First-principles data

Co2PtNi8 [C2/m], (100) surface, 12.3 Å film / DFT (r2SCAN) / mean distance to the nearest neighbour 2.417 Å / distance between the film's outermost nuclei 11.56 Å / shortest distance between two atoms 2.348 Å